Simulation summary

Calculations on an ordered monolayer of the phosphonic acid C6H6F9O3P (R-PO(OH)2 → RPO3H* + ½ H2, R = 1H,1H,2H,2H-perfluorohexyl) on clean Cu(111) with rev-vdW-DF2 (remark: not checked against measurements; a small difference, which magnifies errors) yield an incremental reaction energy per added molecule (2.60 → 3.04 nm⁻², negative if exothermic) of -3.4 eV and an incremental reaction energy per added molecule (3.04 → 3.64 nm⁻², negative if exothermic) of -1.8 eV.

Calculations on the aqueous cleavage of the Si-N bond of Si(OH)3-NH2 (a cluster model of silicon nitride) by water (1 further explicit water, in pure water, associative path) with PBE0-D3(BJ)/SMD//B3LYP-D4 (remark: this method missed its lab check; ωB97M-V's Si-N barriers are far below those from measured etch rates) yield a Gibbs free energy of activation ΔG‡ at 25 °C for the greatest climb from the reactants or any previously reached minimum of 59.2 kJ mol⁻¹ and a log10 of the per-bond transition state theory rate in s⁻¹ at 25 °C in pure H2O of 2.4.